With transition-state theory on RPBE//r2SCAN+rVV10, we obtain for the etch step (*Ge)GeF3 → *GeF + GeF2(g) (GeF2 leaving) on H-terminated Ge(111) (one H per surface Ge atom) (1.25 nm² surface cell) (remark: r2SCAN+rVV10 missed its lab check on barriers) a common logarithm of the barrier-crossing rate coefficient in s⁻¹ at 25 °C of -3.6, a common logarithm of the barrier-crossing rate coefficient in s⁻¹ at 250 °C of 3.5 and a common logarithm of the barrier-crossing rate coefficient in s⁻¹ at 600 °C of 7.3. With r2SCAN meta-GGA, we obtain for a Zn atom (bonded to 4 O; 3.79 Å from the defect) at an O vacancy (charge +2; the missing O was bonded to 1 In, 1 Ga and 2 Zn; nearest metals Ga at 2.0 Å, Zn at 2.1 Å, Zn at 2.5 Å, In at 2.7 Å and Ga at 3.5 Å) in amorphous In-Ga-Zn-O (In:Ga:Zn = 1:3:2) (remark: not checked against measurements; a learned potential made the glass; includes a lasting rearrangement of the glass; without the cell's charged background, about 0.2 eV higher per unit of positive charge; with the core hole its sign may differ) an initial-state Zn 1s core-level binding energy shift relative to the Zn average in the defect-free film of -0.16 eV and a Zn 1s binding energy shift in the initial-state approximation, relative to the same atom without the defect of 0.07 eV. With ωB97X-D3(BJ), we obtain for the pre-reactive complex in the gas-phase insertion reaction of CoCl2 with SiF2 to give Co(SiClF2)Cl (on the quartet potential energy surface) a S − S(separated reactants) at 298 K and 1 bar of -130.0 J/(mol K), a Co···F separation in the additional bonding contact between the reactants of 2.02 angstrom, a bond order (Mayer) of the additional Co···F bonding interaction between the reactants of 0.29, a net charge of the first reactant fragment from Hirshfeld population analysis of 0.07 e and a net spin population on the first reactant fragment of 2.94. With r2SCAN+rVV10, we obtain for a surface Co atom (bonded to 9 Co, and to Al of the adsorbate; 0.2 Å above the adsorbate-free surface's top heavy atom; one of 2 alike) beside the adsorbed product of the step AlHMe2 → AlMe2* + H* on bare Co(0001) (coverage 1.19 per nm²) (remark: the product may have lower forms) a Co-Co bond length (min) of 2.47 angstrom, a maximum Co–Co bond length of 2.52 angstrom and a substrate–adsorbate bond distance d(Co–Al) of 2.48 angstrom. With r2SCAN+rVV10 on rescaled rev-vdW-DF2 geometries, we obtain for inward diffusion of H at the Pd(111) surface (the most weakly bound atom of an adsorbed layer of 15.1 H atoms/nm² (9 per cell), with the others left on the surface, from its most stable site up to 2.15 Å deep to that 2.15 to 4.3 Å deep) (remark: not checked against measurements) an energy barrier for the entire pathway, neglecting zero-point vibrational energy of 0.16 eV. Calculations on the Zn-Mg pair (Zn_Ga–Mg_Ga) in wurtzite gallium mononitride (No. 186) (charge -1, spin 1/2, about C1 symmetry, nucleus: Mg with 4 N at 2.01 to 2.10 Å, part of the defect, 2.1 Å from the atom with the most spin) with r2SCAN on HSE06 geometries (remark: the isotropic part lacks core polarization) yield a ²⁵Mg Fermi contact term a_iso of 2.80 MHz and a ²⁵Mg axial hyperfine parameter b (A∥ = a + 2b) of -0.96 MHz. With r2SCAN meta-GGA, we obtain for ordered Li-for-Ru substitution (1 per 16 Ru sites) in elemental ruthenium (No. 194) (electrically neutral P-6m2 cell of Ru15Li, tensile test along [0001], fully relaxed apart from the imposed strain) (remark: run without spin, though a magnetic state lies lower at the highest stress) a stored elastic energy at 15% elongation of 271.2 meV/atom, a stored elastic energy at 17.5% elongation of 332.3 meV/atom and a stored elastic energy at 20% elongation of 391.4 meV/atom. Calculations on a-InGaZnO (In:Ga:Zn = 3:2:1) with one O atom replaced by F (replacing O that had bonds to Ga (1.91 Å), In (2.17 and 2.21 Å) and Zn (2.24 Å), n-type limit (E_F at CBM), ½F2 and ½O2 reservoirs) with HSE06 hybrid DFT (remark: a learned potential made the glass; not checked against measurements; one site in one model; includes a lasting rearrangement of the glass) yield a formation energy at charge +1 of -1.23 eV. With r2SCAN-D4//ωB97X-D3(BJ), we obtain for the gas-phase oxidative addition Rh(EtCp) + CH3CH2I → Rh(C2H5)(EtCp)I (remark: the same calculation in ωB97M-V missed its lab check on activation energies; backside and radical paths weren't searched) a H(TS) − H(separated reactants) at 298 K on the triplet (S = 1) surface of -92.4 kJ/mol. With optB88-vdW//rev-vdW-DF2, we obtain for the reaction Ni(CH2CHCH2)2* → Ni(CH2CHCH2)* + CH2CHCH2* on Al/Ni-terminated NiAl(110) precovered with 2.1 CH3CH(CH2)CH3 per nm² (0.94 nm² cell) (remark: the same calculation in rev-vdW-DF2 missed its lab check on clean surfaces' barriers) an activation barrier relative to the adsorbed reactant of 0.05 eV, an apparent activation energy relative to the gas-phase reactant of -0.81 eV and an E_TS(covered) − E_TS(clean), both relative to the gas phase of 0.14 eV. Calculations on a single C adatom on the Rh(110) surface with r2SCAN+rVV10 (remark: this method missed its lab check on barriers; the slab's magnetism may be an artefact) yield a lowest hopping diffusion barrier of 0.827 eV and a hopping diffusion barrier along the second easiest direction of 0.879 eV. Calculations on the formation of SiH2CH3* and H* from SiH3CH3* on the Ni/Si-terminated NiSi(111) slab with Cl preadsorbed at an areal density of 6.9 nm⁻² (surface cell area 1.16 nm²) with harmonic transition-state theory on r2SCAN+rVV10//rev-vdW-DF2 (remark: the same calculation in rev-vdW-DF2 missed its lab check on clean surfaces' barriers; the saddle has no imaginary mode on a rigid slab; the surface itself rearranges; any barrier to entering the layer is left out) yield a log10 γ (reaction probability per gas-phase collision with the surface, no blocking by the layer, 300 °C) of -0.9. With harmonic transition-state theory on rev-vdW-DF2, we obtain for the surface reaction CHCHCHCC_ads → CCHCHCC_ads + H_ads on single-crystal Ir(100) (remark: this method missed its lab check on barriers) a log10 k_f(200 °C) in s⁻¹ of 3.4, a log10 k_f(300 °C) in s⁻¹ of 5.3, a log10 k_f(400 °C) in s⁻¹ of 6.7 and a log10 of the reverse rate constant in s⁻¹ at 300 °C, per site at unit coverages of 5.9. With r2SCAN meta-GGA, we obtain for wurtzite-phase CdS (P6_3mc) with an Al concentration of 2.8×10²⁰ cm⁻³ (1.39% of the Cd sites) (periodic doping, neutral charge state, lattice vectors held at pristine r2SCAN+rVV10 values, SOC off) (remark: not checked against measurements) a Fermi level position above the conduction band edge of the undoped host in the rigid-band approximation (RBA) at the same electron count of 0.679 eV and a Fermi-level DOS of the undoped crystal in the rigid-band approximation (RBA) at the same electron density n of 8.2e+20 per eV per cm³. With DD-PBE0 on HSE06 geometries, we obtain for the Sc-Ge pair (Sc_Zr–Ge_Zr) in baddeleyite (zirconium oxide) (charge 0, spin 1/2, about C1 symmetry, nucleus: Zr with 7 O at 2.08 to 2.22 Å, 3.17 Å from the atom with the most spin) (remark: a lower, rearranged state exists; the isotropic part lacks core polarization) a ⁹¹Zr anisotropic hyperfine coupling constant b (A∥ = a + 2b) of 0.23 MHz. With r2SCAN meta-GGA, we obtain for interstitial H in amorphous Ga-Sn oxide (Ga:Sn = 1:1) (charge +1, as a hydroxyl whose O is bonded to Sn at 2.09 Å, Sn at 2.17 Å, Ga at 2.25 Å, with the next O 1.68 Å from H) (remark: a learned potential made the glass; this method's wavenumbers just missed their lab check) a calculated harmonic O-H stretch frequency of 3093 cm^-1, a R_O-H of 0.997 angstrom and a Bader atomic charge of H of 0.64 e. Calculations on the recoil ejection of F from the surface of (110)-oriented aluminum with 2.2 × 10¹⁴ fluorine atoms/cm² added to its bare surface (fluorine at the very top of the slab, attached through 1 F–Al bond, recoiling perpendicularly outward, 0 K, 0.90 nm² cell) with r2SCAN+rVV10 on r2SCAN geometries (remark: the same calculation in r2SCAN missed its lab check on differences between elements' cohesive energies) yield an unrelaxed binding energy of F (cost of removal as a neutral atom, all atoms fixed) of 5.51 eV. With LAK on r2SCAN geometries, we obtain for an O atom (bonded to 1 In, 1 Ga and 1 Zn; 3.54 Å from the defect) at an O vacancy (charge 0; the missing O was bonded to 1 In and 2 Zn; nearest metals Zn at 1.6 Å, Zn at 1.7 Å, In at 1.8 Å, Zn at 2.8 Å and In at 3.0 Å) in amorphous In-Ga-Zn-O (In:Ga:Zn = 1:1:4) (remark: such values missed their lab check; a learned potential made the glass) a C_Q (e²qQ/h) of ¹⁷O of 4.25 MHz. Calculations on diffusion of the pair of substitutional Mn and a vacancy on Si sites along the (114)[1-10] symmetric tilt grain boundary in C11b MoSi2 with r2SCAN meta-GGA (remark: not checked against measurements) yield a [1-10] migration barrier of 1.94 eV. With HSE06 hybrid DFT, we obtain for interstitial O near the interface of amorphous HfO2 on amorphous Al2O3 (3.2 Å into the amorphous HfO2 from interface 2, bonded to 1 Al + 1 Hf + 1 O at charge +2, bonded to 1 Al + 2 Hf at charge -2) (remark: one site in one model; its depth differs with its charge; this method missed its lab check) a defect level (0/-2) above E_V of a-HfO2 of 1.84 eV, an energy from the 0/-2 transition level up to the amorphous HfO2 CBM of 3.71 eV, a defect level (0/-2) above E_V of a-Al2O3 of 1.59 eV and an energy from the 0/-2 transition level up to the amorphous Al2O3 CBM of 3.85 eV. Calculations on the reaction Si2H6* → 2 SiH3* on Si-terminated PtSi(011) (axes b < a < c) precovered with 17.7 Pt per nm² (1.58 nm² cell) with harmonic transition-state theory on optB88-vdW//rev-vdW-DF2 (remark: the same calculation in rev-vdW-DF2 missed its lab check on clean surfaces' barriers; a bond is so stretched that an adsorbate may be little more than its pieces; only an estimate, as no saddle converged; may be too fast, as any rise to the separated fragments isn't counted; a reactant or product has no intact minimum) yield a log10 of the reverse rate constant in s⁻¹ at 300 °C, per site at unit coverages of -14.5. Calculations on a Zn atom (bonded to 4 O; 3.02 Å from the defect) at interstitial H (charge +1; as a hydroxyl; nearest metals Zn at 2.5 Å, Ga at 2.7 Å, In at 2.8 Å, Zn at 3.0 Å and Zn at 3.1 Å) in amorphous In-Ga-Zn-O (In:Ga:Zn = 1:3:6) with LAK on r2SCAN geometries (remark: such values missed their lab check; a learned potential made the glass; the sign means little, as η is near 1) yield a ⁶⁷Zn quadrupole coupling C_Q (eQV_zz/h) of -14.9 MHz. With r2SCAN+rVV10, we obtain for a C atom (bonded to 2 O and C, and to Ta of the surface) of intact adsorbed acetic acid on bare Ta(110) (coverage 0.81 per nm²) (remark: at best metastable, as a reacted form is lower) a shortest C-O bond distance of 1.43 angstrom, a max. C-O bond distance of 1.48 angstrom, an internuclear distance of the carbon-carbon bond of 1.50 angstrom, an interatomic distance of the C-Ta bond (adsorbate to substrate) of 2.24 angstrom and a height above the topmost non-hydrogen atom of the adsorbate-free surface of 1.9 angstrom. Calculations on the gas-phase dissociation Sc(OH)(OEt)2⁻ → Sc(OH)(OEt)⁻ + OEt with ωB97M-V//ωB97X-D3(BJ) (remark: not checked against measurements; a structure keeps a stray imaginary mode) yield an energy change on dissociation at 0 K of 4.35 eV.